Calculated properties

r2SCAN + SOC + Boltzmann transport with a constant mean free path run on Cs7O (P-6m2), r2SCAN structure (remark: not checked against measurements) finished: orbital magnetoresistance with the field perpendicular to the current (three-axis average, field × mean free path = 100 T nm) = 14 %, orbital magnetoresistance with the field perpendicular to the current (three-axis average, field × mean free path = 1000 T nm) = 200 %, ordinary (orbital) longitudinal magnetoresistance averaged over three axes at a field–mean-free-path product of 100 T nm = 6.7 %, ordinary (orbital) longitudinal magnetoresistance averaged over three axes at a field–mean-free-path product of 1000 T nm = 56 %
r2SCAN + Boltzmann transport with a constant mean free path run on HfCo6Ge6 (P6/mmm), r2SCAN-optimized geometry (remark: not checked against measurements) finished: orbital magnetoresistance with the field perpendicular to the current (three-axis average, field × mean free path = 100 T nm) = 1.8 %, orbital magnetoresistance with the field perpendicular to the current (three-axis average, field × mean free path = 1000 T nm) = 45 %, ordinary (orbital) longitudinal magnetoresistance averaged over three axes at a field–mean-free-path product of 100 T nm = 0.61 %, ordinary (orbital) longitudinal magnetoresistance averaged over three axes at a field–mean-free-path product of 1000 T nm = 14 %